Calculated properties

With r²SCAN, we obtain for a Ni dopant on a Pd site (site 2 of 3) in Pd$_3$Bi$_2$S$_2$ (palladium bismuth sulfide) (space group C2/m) (1 out of 12) a ΔE$_{sub}$ of 0.19 eV.

With PBEsol, we obtain for a neutral Sc vacancy (site 2 of 4) in ordered Sc$_{0.875}$Ga$_{0.125}$N (space group C2/m) (32-atom host supercell) (remark: doubtful) a total magnetic moment per cell of 0.309 Bohr magnetons and a largest single-site spin moment (m$_{max}$) of 0.072 Bohr magnetons.

Calculations on ScZrBi intermetallic (space group I4/mmm) with r2SCAN+SOC yield a density of electronic states g(E) within roughly 0.4 eV on either side of the Fermi level of 0.919 states/eV per atom.

Calculations on a Ni dopant on a Rh site in Mg$_6$Rh$_2$Pt intermetallic (space group P$\bar{3}$m1) (1 out of 8) with HSE06 yield a ΔE$_{sub}$ of 1.40 eV.

With PBEsol, we obtain for a Zn dopant on a Ga site in ordered CuGaSe$_{0.5}$Te$_{1.5}$ (space group C2) (1 out of 8) a ΔE$_{sub}$ of 0.05 eV.

With r²SCAN, we obtain for Si substituting for Ni (site 1 of 2) in La4Ni3O8 (space group I4/mmm) (1 in 6) a density of electronic states g(E) within roughly 0.4 eV on either side of the Fermi level of 0.093 states/eV per atom, a spin polarization ratio near the Fermi energy of -0.11 %, a total magnetic moment per cell of 5.435 Bohr magnetons and a largest single-site spin moment (m$_{max}$) of 1.292 Bohr magnetons.

With B3LYP, we obtain for sodalite-type tetracalcium trialuminate a computed widest DOS gap near the Fermi level E$_F$ of 5.842 eV and a computed energy gap between occupied and unoccupied states of 5.842 eV.

With HISS, we obtain for TiCoNi$_4$Al$_4$ intermetallic (space group Cm) a computed E$_g$ of 0.00 eV.

Calculations on WSnF$_5$ (tungsten tin fluoride) (space group C2/c) with r²SCAN yield an E$_f$ of -2.07 eV/atom.

With LDA, we obtain for Y$_2$PbTe$_4$ (yttrium lead telluride) (space group C2/m) (remark: doubtful: it includes the strain energy of another functional's geometry) an E$_f$ of -1.08 eV/atom.

With rVV10, we obtain for a P dopant on a Se site (site 2 of 4) in Hf$_2$ZrSnSe$_8$ (hafnium zirconium tin selenide) (space group P2/m) (1 out of 16) a length of lattice vector a of 6.665 Å, a unit cell dimension b of 3.803 Å, a lattice constant c of 12.29 Å, a ⟨d⟩ from the doped site to its 3 NNs of 2.643 Å and a relative variation of the volume per atom of -1.330 %.

With HSE06, we obtain for a Zn dopant on an Ag site (next to 8 Ag and 4 Sn) in Ag$_5$Sn$_2$ intermetallic (space group P$\bar{1}$) (1 out of 20) a density of electronic states g(E) within roughly 0.4 eV on either side of the Fermi level of 0.260 states/eV per atom.

Calculations on the (100) surface of Y8Ag2Ga (space group C2/m) (8.4 Å film) with r²SCAN yield an E$_{vac}$ − E$_F$ of 3.13 eV.

Calculations on the (110) surface of NiTeO$_4$ (space group Imma) (t$_{film}$ = 8.5 Å) with HSE06 (remark: not the ground state) yield a net spin moment of 0.17 μB/atom.

With PBEsol, we obtain for CoPTe (space group Pca2$_1$) a computed E$_g$ of 0.19 eV.

With PBEsol, we obtain for Ti$_6$CoSe$_2$ (titanium cobalt selenide) (space group P$\bar{6}$2m) a K$_0$ of 150 GPa.

With HISS, we obtain for HfTi3Mn3Ir (space group Pmmm) (remark: doubtful: the cells may be in different spin or electronic states, so their differences needn't come from the stated change) a density of electronic states g(E) within roughly 0.4 eV on either side of the Fermi level of 0.247 states/eV per atom, a spin polarization ratio near the Fermi energy of -48.63 % and a largest single-site spin moment (m$_{max}$) of 1.392 Bohr magnetons.

Calculations on a Pt dopant on an Al site in chalcopyrite copper aluminum disulfide (1 out of 8) with PBEsol+SOC (remark: doubtful) yield a total magnetic moment per cell of 1.005 Bohr magnetons.

With HSE06, we obtain for LaGa$_2$Al$_4$ intermetallic (space group Cmmm) a density of electronic states g(E) within roughly 0.2 eV on either side of the Fermi level of 0.457 states/eV per atom.

Calculations on ordered LiHf$_{0.75}$Ti$_{0.25}$RhPb (space group P$\bar{4}$3m) with MACE-MPA-0+D3(BJ) (machine-learned potential) yield a Voigt–Reuss–Hill shear modulus of 62.45 GPa, a Young's modulus (Voigt–Reuss–Hill average) of 164.7 GPa, a maximum zone-centre vibrational frequency of the computational cell of 427.6 cm⁻¹, an alloy formation enthalpy from the F$\bar{4}$3m parent compounds LiHfRhPb and LiTiRhPb of 1.925 meV per atom, a ν (Hill average) of 0.319 and a v$_L$ (polycrystal) of 4.480 km s⁻¹.

With PBEsol+DMFT, we obtain for NiMn intermetallic (space group P2/m) a largest paramagnetic-state d-shell local moment at long times of 2.636 Bohr magnetons and a max. instantaneous d moment of 3.070 Bohr magnetons.

With r²SCAN, we obtain for a neutral Al-on-Ti antisite defect in Ti$_2$AlC (titanium aluminum carbide) (space group R$\bar{3}$m) (28-atom cell, μ$_i$ = μ$_i$(pure element)) a defect formation energy of 1.73 eV.

With PBEsol, we obtain for the (001) surface of Nb$_3$CN$_2$ (space group Immm) (t$_{film}$ = 4.7 Å) a density of electronic states g(E) within roughly 0.2 eV on either side of the Fermi level of 0.486 states/eV per atom.

With HSE06, we obtain for Si substituting for C in Ti3ZnCN (space group P-3m1) (1 in 8) a ΔE$_{sub}$ of 4.05 eV.

With OFR2, we obtain for the (101) surface of Mg$_4$GaSn intermetallic (space group P4/mmm) (t$_{film}$ = 15.2 Å) an E$_{vac}$ − E$_F$ of 3.65 eV.

Calculations on a neutral O vacancy (next to 1 Pb and 1 Ti) in Ba$_3$Ti$_2$PbO$_9$ (barium titanium lead oxide) (space group P$\bar{3}$m1) (30-atom cell, μ$_i$ = μ$_i$(pure element)) with SevenNet-0+D3(BJ) (machine-learned potential) yield a defect formation energy of 1.67 eV.

With HSE06, we obtain for Sn substituting for Sb in Na2ScSbSe4 (space group P2/m) (1 in 4) (remark: doubtful) a total magnetic moment per cell of 0.000 Bohr magnetons and a largest single-site spin moment (m$_{max}$) of 0.000 Bohr magnetons.

With HSE06, we obtain for UPt$_5$ intermetallic (space group F$\bar{4}$3m) a density of electronic states g(E) within roughly 0.4 eV on either side of the Fermi level of 0.878 states/eV per atom, a spin polarization ratio near the Fermi energy of 54.93 % and a largest single-site spin moment (m$_{max}$) of 1.969 Bohr magnetons.

With HSE06, we obtain for the (001) surface of Y$_2$InN (yttrium indium nitride) (space group Cmcm) (t$_{film}$ = 12.0 Å) an E$_{vac}$ − E$_F$ of 2.99 eV.

Calculations on MnVSn$_2$Se$_8$ (manganese vanadium tin selenide) (space group P$\bar{1}$) with r2SCAN+rVV10 (remark: not the ground state) yield a net spin moment of 0.35 μB/atom.

With r2SCAN+rVV10, we obtain for a Zn dopant on a Ga site in Sc$_2$Ni$_4$GaGe$_3$ (scandium nickel gallium germanide) (space group P$\bar{4}$m2) (1 out of 4) a density of electronic states g(E) within roughly 0.4 eV on either side of the Fermi level of 0.588 states/eV per atom.

Calculations on a neutral I vacancy in EuBrI (space group Pnma) (24-atom host supercell) with HISS yield a computed widest DOS gap near the Fermi level E$_F$ of 2.820 eV, a computed energy gap between occupied and unoccupied states of 0.538 eV, a total magnetic moment per cell of 57 Bohr magnetons and a largest single-site spin moment (m$_{max}$) of 7.000 Bohr magnetons.